Simulation summary

When a complex of N on the O site and N on the O site (NO–NO) in monoclinic hafnium oxide (P21/c, monoclinic) (defect charge +1, S = 1/2, O positions (3 × Hf, d_avg = 2.08 Å) and (3 × Hf, d_avg = 2.08 Å), ~C1 point symmetry) is calculated with r2SCAN on HSE06 geometries, the combined contribution of all hafnium atoms to the net spin magnetisation is 0.08 electrons, the combined contribution of all nitrogen atoms to the net spin magnetisation is 0.83 electrons and the combined contribution of all oxygen atoms to the net spin magnetisation is 0.09 electrons.
When a vacancy of O next to a vacancy of Si in HfSiO4 (I41/amd) (charge -3, spin 1/2, about Cs symmetry) is calculated with r2SCAN on HSE06 geometries, the combined contribution of all hafnium atoms to the net spin magnetisation is 0.66 electrons, the combined contribution of all oxygen atoms to the net spin magnetisation is 0.32 electrons and the combined contribution of all silicon atoms to the net spin magnetisation is 0.02 electrons.